Simulation summary

With ωB97M-V/SMD//B3LYP-D4, we obtain for the NH2O⁻-mediated aqueous scission of the edge Si-H bond of SiH-H in a 10-atom silicon cage capped with H in (100)-face fashion (associative pathway, 3 additional explicit waters, etchant concentration 1 mol/L) (remark: this method missed its lab check) a Gibbs free energy of the reactant complex relative to the separated reactants at 25 °C of 22.3 kJ/mol, a ΔG(INT) vs. separated reactants (adduct, 25 °C) of 0.9 kJ/mol, a Gibbs free energy of TS2 (Si–H bond cleavage with H transfer) relative to the separated reactants at 25 °C of 65.5 kJ/mol and a Gibbs free energy change from the separated reactants to the product complex at 25 °C of -58.2 kJ/mol.

Calculations on a substitutional Bi impurity neighboring a substitutional P impurity in diamond-cubic germanium (M_tot = 1 μ_B at q = +1, M_tot = 0 μ_B at q = 0) with DD-r2SCAN (remark: one charge is never the lowest (negative U); it has rearranged away from the named sites; one vibration describes it poorly; such values missed their lab check) yield an effective phonon energy ħΩ in charge state +1, along the +1/0 configuration coordinate of 15 meV and an effective phonon energy ħΩ in charge state 0, along the +1/0 configuration coordinate of 14 meV.

Calculations on gaseous CuF(hfac) (name: fluoro(hexafluoroacetylacetonato)copper) with binary-encounter-Bethe (BEB) theory on Hartree-Fock orbitals with an ωB97M-V threshold (remark: not checked against measurements) yield a k_ion (Maxwellian electrons, k_BT = 2 eV) of 9e-17 m³/s, a k_ion (Maxwellian electrons, k_BT = 3 eV) of 9.4e-16 m³/s, a k_ion (Maxwellian electrons, k_BT = 5 eV) of 8.7e-15 m³/s and a k_ion (Maxwellian electrons, k_BT = 10 eV) of 6.7e-14 m³/s.

With B3LYP-D4/C-PCM, we obtain for H3PO4 attack on a GeH(SiH3)2-OH cluster representing SiGe with Ge–O bond rupture in aqueous medium (associative pathway, 3 additional explicit waters, etchant concentration 1 mol/L) (remark: this method missed its lab check) a free energy rise between the two structures that determine the ωB97M-V barrier (25 °C) of 42.2 kJ/mol.

Calculations on an isolated Sb adatom at the A-type step (square microfacet) of Ru(0001) with DFT-PBEsol yield a relative energy of the lower-edge step site (terrace = 0) of -1.104 eV.

With DFT-r2SCAN, we obtain for an O atom (bonded to 4 Zn; 2.91 Å from the defect) at an O vacancy (charge 0; the missing O was bonded to 1 Ga and 3 Zn; nearest metals Zn at 1.6 Å, Ga at 1.6 Å, Zn at 1.8 Å, Ga at 3.0 Å and Zn at 3.0 Å) in amorphous ternary oxide containing gallium and zinc in a mole ratio of 1 to 1 (remark: such values missed their lab check; a learned potential made the glass) a C_Q (e²qQ/h) of ¹⁷O of 3.11 MHz and an EFG asymmetry parameter η of 0.52.

With r2SCAN molecular dynamics, we obtain for the recoil ejection of H from the surface of 4H-SiC(0001):H, one H per outermost Si atom (outermost H atom with 1 H-Si bond to the surface, 4.075 eV recoil along the outward surface normal, 0.98 nm² cell, 0 K, single trajectory) a H rise (t = 2.04 fs) of 0.53 Å, a H rise (t = 4.68 fs) of 1.06 Å, a H rise (t = 8.7 fs) of 1.58 Å and a H rise (t = 13.47 fs) of 2.01 Å.

Calculations on the reaction Al(N(CH3)2)2(Me-amd)* → Al(N(CH3)2)2* + Me-amd* on Al-terminated NiAl(100) (Me-amd: N,N'-dimethylacetamidinate) with rev-vdW-DF2 (remark: this method puts whole depositions too far uphill) yield a reaction energy with each species adsorbed separately of -0.27 eV.